First-principles data

formula  theory  remark  bond dissociation enthalpy at 298 K [kJ/mol]
gas-phase reaction Si(NHMe)4 → Si(NHMe)3 + NHMe  ωB97M(2)//PBE0-D3(BJ)  not checked against measurements  451.0